Computed values

Task: estimate the r2SCAN+rVV10 result for monoclinic MoPt2S6 (space group C2/m, #12).
Answer: near-Fermi-level density of states (DOS, window half-width ≈ 0.2 eV) 0.156 states/eV per atom, electron spin polarization in an energy window around EF 91.46 % and largest local spin magnetic moment μ_spin 1.495 μB

Q: What does optB88-vdW give for hexagonal SrAg3Si2 (space group P6/mmm, #191)?
A: The volume is 20.6 Å3/atom.